First-principles data

formula  case  theory  remark  gallium-71 quadrupolar coupling C_Q [MHz]  η (EFG)
glassy InGaZnO4  Ga atom (with a share of the trapped electrons; neighbours O at 1.89, 1.90 and 1.91 Å; nearest metal Zn at 2.56 Å; 1.7 Å from the defect) at an O vacancy (charge 0; the missing O was bonded to 1 In, 1 Ga and 1 Zn; nearest metals Ga at 1.7 Å, Zn at 1.8 Å, In at 2.4 Å, Zn at 3.2 Å and In at 3.4 Å)  HSE06 on r²SCAN geometries  such values missed their lab check; a learned potential made the glass; the sign means little, as η is near 1  17.9  0.91